Computed values

Experiment gives CoCl2 (R-3m) an ordered moment of 3.1 μB (rhombohedral, for Co, neutron diffraction). According to rev-vdW-DF2, CdCl2-type cobalt dichloride has a highest spin moment of any atom of 2.481 μB.